Calculated properties

formula	system	functional	remark	result
amorphous MoO3 surface bearing 4.1 OH groups per square nanometer, a model of the native oxide on Mo metal	reaction Ru(EtCp)2 → C14H17Ru* + H* (by C-H scission; Ru(EtCp)2 = bis(ethylcyclopentadienyl)ruthenium) at a full inhibitor layer of (dimethylamino)trimethylsilane (bound by SiMe3(NMe2) + H* → SiC3H9* + C2H7N; 2.7 per nm²), less one molecule per cell,, 1.46 nm² slab cell, gas phase at 10 Pa	transition-state theory on rev-vdW-DF2//r²SCAN+rVV10	not checked against measurements; a lower path may exist; a surface atom is drawn up, over an unknown barrier; from a constrained structure, not a true saddle; one patch of a glass that a learned potential made; the product can fall back, so it assumes a further step that takes 1 s; with estimated vibrations	log10 of the site-normalized net reaction rate in s⁻¹ at 150 °C, with competing channels neglected -14.6; log10 of the site-normalized net reaction rate in s⁻¹ at 250 °C, with competing channels neglected -14.4; log10 of the site-normalized net reaction rate in s⁻¹ at 350 °C, with competing channels neglected -14.3
(101)-oriented α-cristobalite SiO2 capped with 4.9 OCH3 per nm² of surface	reaction OMe* + MoOCl4 → MoOCl4(OMe)* (bound by one of its O in the place of that OMe), 1.63 nm² slab cell, gas phase at 10 Pa	transition-state theory on optB88-vdW//r²SCAN+rVV10	r2SCAN+rVV10 missed its lab check on sticking probabilities; an unconfirmed saddle; the product can fall back, so it assumes a further step that takes 1 s; with estimated vibrations	log10 of the site-normalized net reaction rate in s⁻¹ at 150 °C, with competing channels neglected -8.2; log10 of the site-normalized net reaction rate in s⁻¹ at 250 °C, with competing channels neglected -9.2; log10 of the site-normalized net reaction rate in s⁻¹ at 350 °C, with competing channels neglected -10.0; log10 of the site-normalized net reaction rate in s⁻¹ at 450 °C, with competing channels neglected -10.6
amorphous HfO2 surface with an OH density of 6.7 nm⁻²	reaction GeCl4 → GeCl3* + Cl*, 1.19 nm² slab cell, gas phase at 10 Pa	transition-state theory on optB88-vdW//r²SCAN+rVV10	r2SCAN+rVV10 missed its lab check on sticking probabilities; a higher saddle may lie on the way; a lower path may exist; one patch of a glass that a learned potential made; the product can fall back, so it assumes a further step that takes 1 s; with estimated vibrations	log10 of the site-normalized net reaction rate in s⁻¹ at 150 °C, with competing channels neglected 0.6; log10 of the site-normalized net reaction rate in s⁻¹ at 250 °C, with competing channels neglected -2.2; log10 of the site-normalized net reaction rate in s⁻¹ at 350 °C, with competing channels neglected -4.1; log10 of the site-normalized net reaction rate in s⁻¹ at 450 °C, with competing channels neglected -5.4
Mo(110), with half a layer of O in threefold hollows (2×1)	reaction Ru(EtCp)2 → C14H17Ru* + H* (by C-H scission, on the surface's metal atoms; Ru(EtCp)2 = bis(ethylcyclopentadienyl)ruthenium) at a full inhibitor layer of (dimethylamino)trimethylsilane (bound by SiMe3(NMe2) → SiC3H9* + C2H6N*; 1.1 per nm²), 1.82 nm² cell, gas at 10 Pa	transition-state theory on rev-vdW-DF2//r²SCAN+rVV10	not checked against measurements; an unconfirmed saddle; assumes that the H is carried off; the inhibitors move aside, over an unknown barrier; with estimated vibrations	log10 of the site-normalized net reaction rate in s⁻¹ at 150 °C, with competing channels neglected -7.2; log10 of the site-normalized net reaction rate in s⁻¹ at 250 °C, with competing channels neglected -6.0; log10 of the site-normalized net reaction rate in s⁻¹ at 350 °C, with competing channels neglected -5.2
clean TiN(100)	reaction Mo(CO)6 → Mo(CO)5* + CO* at a full inhibitor layer of 1,2,4-triazole (bound by triazole → C2H2N3* + ½ H2; 5.6 per nm²), less one molecule per cell,, 1.78 nm² slab cell, gas phase at 10 Pa	transition-state theory on rev-vdW-DF2//r²SCAN+rVV10	not checked against measurements; from a constrained structure, not a true saddle; its electronic state is in doubt; the final products' energy is unknown; with estimated vibrations	log10 of the site-normalized net reaction rate in s⁻¹ at 150 °C, with competing channels neglected -47.1; log10 of the site-normalized net reaction rate in s⁻¹ at 250 °C, with competing channels neglected -38.5; log10 of the site-normalized net reaction rate in s⁻¹ at 350 °C, with competing channels neglected -32.6
H-passivated Ge(100)-2×1 with each dimer atom bonded to one H	reaction MoCl5 → MoCl4* + Cl*, 1.28 nm² slab cell, gas phase at 10 Pa	transition-state theory on r²SCAN+rVV10	this method missed its lab check on sticking probabilities; a lower path may exist; an electron probably moves on adsorption; the product can fall back, so it assumes a further step that takes 1 s; with estimated vibrations	log10 of the site-normalized net reaction rate in s⁻¹ at 150 °C, with competing channels neglected -2.6; log10 of the site-normalized net reaction rate in s⁻¹ at 250 °C, with competing channels neglected -4.1; log10 of the site-normalized net reaction rate in s⁻¹ at 350 °C, with competing channels neglected -5.5; log10 of the site-normalized net reaction rate in s⁻¹ at 450 °C, with competing channels neglected -6.5
bare Cu(111)	reaction TiI4 → TiI3* + I*, 0.88 nm² cell, gas at 10 Pa	transition-state theory on optB88-vdW//r²SCAN+rVV10	r2SCAN+rVV10 missed its lab check on sticking probabilities; the product can fall back, so it assumes a further step that takes 1 s	log10 of the site-normalized net reaction rate in s⁻¹ at 150 °C, with competing channels neglected 1.2; log10 of the site-normalized net reaction rate in s⁻¹ at 250 °C, with competing channels neglected 1.0; log10 of the site-normalized net reaction rate in s⁻¹ at 350 °C, with competing channels neglected 0.9; log10 of the site-normalized net reaction rate in s⁻¹ at 450 °C, with competing channels neglected 0.8
Co native oxide surface model: wurtzite CoO(0001), 5.7 OH/nm², all bridging	reaction O-H* + Ru(tmm)(CO)3 → O-Ru(CO)3(tmm·H)* (Ru(tmm)(CO)3 = tricarbonyl(trimethylenemethane)ruthenium) at a full inhibitor layer of butylphosphonic acid (bound by BuPO3H2 → PC4H10O3* + H*; 2.8 per nm²), 1.40 nm² slab cell, gas phase at 10 Pa	transition-state theory on optB88-vdW//r²SCAN+rVV10	not checked against measurements; a higher saddle may lie on the way; a product has no bond to the surface, and might desorb; a surface atom is drawn up, over an unknown barrier; an unconfirmed saddle; other bonds change too; the product can fall back, so it assumes a further step that takes 1 s; the true top may be higher; this method nearly closes the oxide's gap; with estimated vibrations	log10 of the site-normalized net reaction rate in s⁻¹ at 150 °C, with competing channels neglected -4.3; log10 of the site-normalized net reaction rate in s⁻¹ at 250 °C, with competing channels neglected -6.2; log10 of the site-normalized net reaction rate in s⁻¹ at 350 °C, with competing channels neglected -7.4